DFT results

According to r2SCAN meta-GGA, AgHgVO4 in C2 (remark: has imaginary modes) has a largest imaginary phonon frequency of -15 cm^-1, a high-frequency edge of the phonon DOS of 891 cm^-1 and a highest LO phonon frequency at Γ of 889 cm^-1.

According to r2SCAN+U+rVV10, KSnVCl6 in P312 (remark: has imaginary modes; without LO-TO splitting) has a highest phonon wavenumber at q = 0 (without LO–TO splitting) of 292 cm^-1.

At the r2SCAN+U level, Sr3Cr(BO3)3 in R-3 (T = 300 K) shows a size of cubic forces relative to harmonic forces in per cent for classical thermal motion of 14, a 4ph percentage of the scattering rate of heat-carrying modes of 5 and a tunnelling contribution as a percentage of thermal conductivity of 12.

At the r2SCAN+rVV10 level, MgAl2TeSe3 in P1 (T = 600 K) shows a phonon thermal conductivity in the a direction inside one 100 nm grain of 2.0 W/mK, an intragranular κ_lat along the b axis (grain size 100 nm) of 2.1 W/mK and a grain-interior phonon thermal conductivity parallel to c at 100 nm grain size of 2.6 W/mK.

At the r2SCAN+rVV10 level, Sr3Bi2 in R-3 (T = 600 K) (remark: metallic, and in good metals electrons carry most of the heat; the lattice part leaves out scattering by electrons, so may be too high) shows a lattice thermal conductivity of 0.53 W/mK, a κ_L (isotopically pure) of 0.53 W/mK, a lattice thermal conductivity of a polycrystal with 100 nm grains of 0.45 W/mK, a lattice thermal diffusivity (D_lat) of 0.51 mm²/s, a volumetric heat capacity at constant volume of 1.04 MJ/(m³ K) and an anharmonic phonon linewidth as a percentage of phonon frequency (weighted by heat capacity) of 4.2.

According to r2SCAN meta-GGA, Cu6TaNbSe8 in F-43m (remark: signs depend on the cell's orientation) has a piezoelectric coefficient d14 of 5.6 pC/N.

At the HSE06 + spin-orbit coupling level, electrons as charge carriers in W2Se3S in P-6m2 shows a thermopower at room temperature for a doping level of 1e+18 cm⁻³ of -420 uV/K, a thermopower at room temperature for a doping level of 1e+19 cm⁻³ of -226 uV/K and a thermopower at room temperature for a doping level of 1e+20 cm⁻³ of -58 uV/K.

At the r2SCAN+rVV10 level, AgIn2AsS2 in I-4m2 shows an Ag-projected mean phonon frequency of 67 cm^-1, an In-projected mean phonon frequency of 121 cm^-1, an As-projected mean phonon frequency of 182 cm^-1 and a S-projected mean phonon frequency of 240 cm^-1.

According to r2SCAN+rVV10, SiSe in Cmc21 (T = 300 K) has a lattice thermal conductivity of 11 W/mK, a κ_L (isotopically pure) of 11 W/mK, a lattice thermal conductivity of a polycrystal with 100 nm grains of 7.2 W/mK, a lattice thermal diffusivity (D_lat) of 7.3 mm²/s, a volumetric heat capacity at constant volume of 1.47 MJ/(m³ K) and an anharmonic phonon linewidth as a percentage of phonon frequency (weighted by heat capacity) of 1.4.

At the r2SCAN meta-GGA level, Na2S2O3 in P21/c shows a 1D u_rms(Na) at 298 K of 0.145 angstrom, a 1D u_rms(S) at 298 K of 0.121 angstrom and a 1D u_rms(O) at 298 K of 0.138 angstrom.

According to r2SCAN and r2SCAN+rVV10, La3PSe6 in Cmc21 has an ε_s of 14.

At the HSE06 + spin-orbit coupling level, holes in CaLaON in P4/mmm shows a maximum S²σ/τ at room temperature of 6.1 ×10¹⁰ W/(m K² s), a maximum S²σ/τ at 600 K of 26 ×10¹⁰ W/(m K² s) and a maximum S²σ/τ at 900 K of 59 ×10¹⁰ W/(m K² s).

According to r2SCAN meta-GGA, Cu3TaSe3S in R3m has a Frohlich constant for electrons of 0.137, a stabilisation energy of the electron polaron of 4.9 meV, a polaron-renormalized electron effective mass of 1.1 m₀, a Fröhlich coupling constant α for holes of 0.107, a binding energy E_pol of a hole polaron of 3.8 meV and a hole polaron effective mass of 0.73 m₀.

According to r2SCAN+U and HSE06, ZnV3O8 in Iba2 (remark: signs depend on the cell's orientation) has a piezoelectric tensor component e15 of 0.10 C m⁻², a piezoelectric tensor component e24 of -0.09 C m⁻², a piezoelectric tensor component e31 of -0.07 C m⁻², a piezoelectric tensor component e32 of -0.33 C m⁻² and a piezoelectric tensor component e33 of 0.06 C m⁻².

According to r2SCAN+rVV10, MgZnTe2 in R3m has a specific heat at constant volume at 298 K of 0.275 kJ/(kg K).

According to r2SCAN+U and PBEsol+U, CaNi2Fe(PO4)3 in Imma has an ε_s of 10.

According to r2SCAN + spin-orbit coupling, electrons as charge carriers in TlClO4 in Pnma has a thermopower at room temperature for a doping level of 1e+18 cm⁻³ of -549 uV/K, a thermopower at room temperature for a doping level of 1e+19 cm⁻³ of -353 uV/K, a thermopower at room temperature for a doping level of 1e+20 cm⁻³ of -175 uV/K and a thermopower at room temperature for a doping level of 1e+21 cm⁻³ of -67 uV/K.

At the r2SCAN meta-GGA level, CuMg14AlO16 in P4/mmm shows a 1D u_rms(Cu) at 298 K of 0.100 angstrom, a 1D u_rms(Mg) at 298 K of 0.066 angstrom, a 1D u_rms(Al) at 298 K of 0.071 angstrom and a 1D u_rms(O) at 298 K of 0.065 angstrom.

At the r2SCAN meta-GGA level, Ca2Ga2SiO6(OH)2 in I-42m shows a band center of the strongest IR absorption of 745 cm^-1, an integrated intensity of the strongest infrared absorption band of 1223 km/mol, an IR intensity summed over all modes of 8513 km/mol and a frequency of the highest polar LO mode of 3829 cm^-1.

According to r2SCAN meta-GGA, Ca3Al2(SeO3)6 in R-3c (T = 600 K) has a phonon thermal conductivity in the a direction inside one 100 nm grain of 1.7 W/mK, an intragranular κ_lat along the b axis (grain size 100 nm) of 1.7 W/mK and a grain-interior phonon thermal conductivity parallel to c at 100 nm grain size of 1.2 W/mK.

According to r2SCAN meta-GGA, Ca3Zn3Te2O12 in Ia-3d (T = 300 K) has a lattice thermal conductivity of 4.2 W/mK, a κ_L (isotopically pure) of 4.5 W/mK, a lattice thermal conductivity of a polycrystal with 100 nm grains of 2.6 W/mK, a lattice thermal diffusivity (D_lat) of 1.7 mm²/s, a volumetric heat capacity at constant volume of 2.55 MJ/(m³ K) and an anharmonic phonon linewidth as a percentage of phonon frequency (weighted by heat capacity) of 2.1.

According to r2SCAN meta-GGA, BiTiRuO6 in P312 has an rms displacement of O along c at 298 K of 0.090 angstrom and an rms thermal displacement of O atoms normal to the c axis at 298 K of 0.084 angstrom.

According to r2SCAN meta-GGA, Sr2H3I in P-3m1 has a vibrational free energy F_vib at T = 50 K of 82 meV per atom, a vibrational free energy F_vib at T = 100 K of 78 meV per atom, a vibrational free energy F_vib at T = 200 K of 62 meV per atom, a vibrational free energy F_vib at T = 298 K of 40 meV per atom, a vibrational free energy F_vib at T = 600 K of -61 meV per atom and a vibrational free energy F_vib at T = 1000 K of -247 meV per atom.

According to r2SCAN+U, Ba2CrTaO6 in Fm-3m (T = 300 K) has a median free path of the heat carriers of 61 nm, a κ-weighted median phonon speed of 3.1 km s⁻¹ and a κ-weighted median phonon relaxation time of 19 ps.